Calculated properties

Task: estimate the r2SCAN+rVV10 result for initially bare α-Al2O3(0001), after replacing 7.3 O per nm² by S (1.37 nm² cell) (remark: a rebuilt layer, which a real surface needn't reach; from a provisional projection).
Answer: mean ICOHP of the intact back bonds to O before the modification (lifted surface Al bonded to 3 S of the added atoms) -6.94 eV and mean ICOHP of the intact back bonds to O after the modification (lifted surface Al bonded to 3 S of the added atoms) -5.69 eV

Task: estimate the r2SCAN+rVV10 result for the (111) surface of cubic bixbyite In2O3, initially clean, after substitution of 2 F for each of 5.1 O atoms per nm² (1.78 nm² cell) (remark: a rebuilt layer, which a real surface needn't reach; from a provisional projection).
Answer: mean ICOHP of the intact back bonds to O before the modification (surface In bonded to 2 F of the added atoms) -3.58 eV and mean ICOHP of the intact back bonds to O after the modification (surface In bonded to 2 F of the added atoms) -3.55 eV

Task: estimate the r2SCAN+rVV10 result for GeO2(110) (rutile, initially clean) + 2.8 HF(ads) per nm² (1.07 nm² cell) (remark: from a provisional projection; sensitive to the slab's thickness).
Answer: mean ICOHP of the intact back bonds to O before the modification (surface Ge bonded to 1 F of the added atoms) -6.25 eV and mean ICOHP of the intact back bonds to O after the modification (surface Ge bonded to 1 F of the added atoms) -5.38 eV

Task: estimate the r2SCAN+rVV10 result for TiO2-ended tetragonal SrTiO3(001) after HCl adsorption at 14.9 per nm² on the bare surface (1.21 nm² cell) (remark: a rebuilt layer, which a real surface needn't reach; from a provisional projection).
Answer: mean ICOHP of the intact back bonds to O before the modification (lifted surface Ti bonded to 2 Cl of the added atoms) -4.84 eV and mean ICOHP of the intact back bonds to O after the modification (lifted surface Ti bonded to 2 Cl of the added atoms) -4.63 eV

Q: What does r2SCAN+rVV10 give for α-MoO3(010) (initially bare) after replacement of 3.1 O/nm² with 2 Cl per O (1.29 nm² cell) (remark: a rebuilt layer, which a real surface needn't reach; from a provisional projection; the slab may be too thin)?
A: The mean ICOHP of the intact back bonds to O before the modification (surface Mo bonded to 1 Cl of the added atoms) is -5.62 eV and the mean ICOHP of the intact back bonds to O after the modification (surface Mo bonded to 1 Cl of the added atoms) is -6.60 eV.